Simulation summary

PBE+D3(BJ) gives monoclinic ordered SnS1.25Se0.75 (space group Cm) (uniaxial strain ∥ [010]: -3%) an energy relative to the unstrained cell of 7.553 meV/atom and a uniaxial stress, positive in tension of -3.483 GPa. rigid-ion Morse (force field) gives rhombohedral Al3CrO6 (space group R3) (at a pressure of 6 GPa) a volume of 8.5 Å³/atom.